DFT results

Task: estimate the PBE result for In3P2As (P3m1).
Answer: atomic volume 27.5 Å^3/atom

Task: estimate the RPBE result for Sr3ZrHfTiO9 (Amm2, #38).
Answer: atomic volume 14.0 Å^3/atom